First-principles data

According to PBE0-D3(BJ)//ωB97X-D3(BJ), gas-phase TiBr homolysis to Ti and Br (remark: not checked against measurements; includes a large, rough spin-orbit shift; a ground state's spin is unsure) has a BDE at 0 K of 4.08 eV.
At the DFT-r2SCAN level, oxygen vacancy in amorphous indium–zinc oxide (In:Zn atomic ratio 5:1) (mean over O sites bonded to 2 In + 1 Zn) (remark: a learned potential made the glass; not checked against measurements) shows a relative energy with respect to the average oxygen site, charge +2 of -0.19 eV.
According to PBE0-D3(BJ)//ωB97X-D3(BJ), the dissociation of gaseous GaCl3(AsH3) into GaCl3 and AsH3 (remark: not checked against measurements) has a BDE at 0 K of 0.60 eV.
According to DFT-HSE06, the nitrogen-on-oxygen substitutional defect in amorphous indium-gallium-zinc oxide (In:Ga:Zn molar ratio of 2:3:1) (at an O site originally bonded to Ga at 1.88 Å, Ga at 2.02 Å, Zn at 2.12 Å, In at 2.22 Å) (remark: a learned potential made the glass; not checked against measurements, and a related check on crystals missed; the RPA puts such levels lower in energy; one site in one model) has a (+/-) thermodynamic transition level below the conduction band edge of 1.33 eV.
At the DFT-r2SCAN level, a vacancy of O in InGaZnO4 [P2/m] (Ga and Zn ordered in rows, charge 0, on the O site with 2 Ga at 1.88 to 2.15 Å and 2 Zn at 1.97 Å, atom: O with 2 Ga at 1.86 to 1.92 Å and 2 Zn at 2.01 to 2.28 Å, 2.6 Å from the defect) (remark: the vacancy's electrons may be shared out unevenly) shows a net Bader charge on O in the ground state of -1.30 e and a defect-induced change in the Bader charge on oxygen of 0.00 e.
According to r2SCAN+rVV10, a C atom (in a molecule with no bond to the surface; bonded to H and 2 C) of intact adsorbed 2,2,6,6-tetramethyl-3,5-heptanedione (enol) on (101)-oriented α-cristobalite SiO2 with a single-silanol surface concentration of 4.9 × 10¹⁴ cm⁻² (coverage 0.61 per nm²) has an internuclear distance of the carbon-hydrogen bond of 1.08 Å, a length of the shortest carbon–carbon bond of 1.37 Å, a C-C bond length (max) of 1.42 Å and a z coordinate relative to the highest non-hydrogen atom of the slab without adsorbate of 2.4 Å.
According to rev-vdW-DF2, HI on O-precovered Ir(111) (quarter monolayer, fcc hollows, 2×2 periodicity) (coverage 0.98 per nm², intact) (remark: not checked against measurements; at best metastable, as a reacted form is lower in r2SCAN+rVV10) has an E_ads (negative for stable adsorption) of -0.88 eV.
According to CCSD(T)//ωB97X-D3(BJ), the gas-phase dissociative electron attachment e⁻ + InMe2(NMe2) → InMe(NMe2) + CH3⁻ (remark: not checked against measurements) has a thermochemical threshold at 0 K of 2.69 eV.
According to r2SCAN-D4//PBE0-D3(BJ), the gas-phase reaction Ir(iPr-amd)(C2H4)2 + NH3 → Ir(NH2)(C2H4)2 + HiPr-amd (iPr-amd: N,N'-diisopropylacetamidinato) (remark: not checked against measurements) has a heat of reaction at 298 K (ΔH, negative if exothermic) of 128.1 kJ/mol.
According to PBE0-D3(BJ)/SMD//B3LYP-D4, NH2O⁻-induced Si–O bond scission in Si(CH3)3–OSiH3 (low-k OSG cluster model) in aqueous solution (3 further explicit waters, etchant at 1 mol/L, associative path) (remark: this method missed its lab check; the change with temperature is unreliable) has a per-bond log10 TST rate (rate in s⁻¹) for 1 M etchant at T = 80 °C of 1.7.
According to HSE06 on r2SCAN geometries, an In atom (bonded to 6 O at 2.09 to 2.37 Å) in amorphous In-Ga-Zn oxide (In:Ga:Zn = 10:1:1) (defect-free, quenched sample 1) (remark: such values missed their lab check, which had only other elements; a learned potential made the glass) has a nuclear quadrupole interaction constant C_Q(¹¹⁵In) of -228 MHz.
At the rev-vdW-DF2//r2SCAN+rVV10 level, the reaction H(g) → H(surface) on monolayer H-terminated Si(111) (one H per top Si atom) after uptake of a further 10.4 H atoms per nm² (1.15 nm² cell) (remark: r2SCAN+rVV10 missed its lab check on metals; a rebuilt layer, which a real surface needn't reach) shows a coverage-averaged reaction energy, 0 → this coverage of -2.31 eV.
According to r2SCAN+rVV10, one Pd atom on free-standing graphene with a single C vacancy under 2% biaxial tensile strain (where it lands, in a periodic sheet of 71 atoms) has a work function on the side with the atom of 4.05 eV.
At the LAK on r2SCAN geometries level, Ti-doped β-Ga2O3 (C2/m, 8.33% of Ga sites substituted, 3.2×10²¹ cm⁻³) (periodic array of neutral dopants, site beside 6 O, at the undoped r2SCAN lattice, no spin-orbit coupling) (remark: not checked against measurements) shows a ΔEV on doping (host-core aligned) of -0.040 eV, a Bloch character retained by the valence band edge of 98 %, a Ti contribution to the valence band maximum of 0.2 % and a valence band edge spin splitting (minority minus majority) of -0.002 eV.
At the scalar-relativistic CCSD(T) level, the Ge–Sb pair (neutral atoms, isolated) (lowest electronic state found, classical scattering by the repulsive part of the potential, by centre-of-mass energy) (remark: not checked against measurements) shows an elastic momentum-transfer cross section Qm at 100 eV of 4.60 Å² and an elastic momentum-transfer cross section Qm at 300 eV of 2.95 Å².
According to r2SCAN with HSE06 band edges, aluminum on the tantalum site in ferroelectric LiTaO3 (in the growth that favours it most, with chemical potentials relative to the elements of -6.71 eV for Al and -8.47 eV for Ta) (remark: not checked against measurements) has a formation energy at the VBM for charge state +3 of 0.16 eV, a formation energy at the VBM for charge state +2 of 1.13 eV, a formation energy at the VBM for charge state +1 of 2.25 eV, a formation energy at the VBM for charge state -2 of 6.49 eV and a defect formation enthalpy with the Fermi energy at midgap of 1.05 eV.